Computed values

formula; space group; case; method; near-Fermi-level density of states (DOS, window half-width ≈ 0.2 eV) [states/eV per atom]; spin polarization near EF [%]; highest spin moment of any atom [Bohr magnetons]
WMoCo6; P-6m2; at 2.5 GPa; DFT-PBE; 0.899; 1.43; 0.198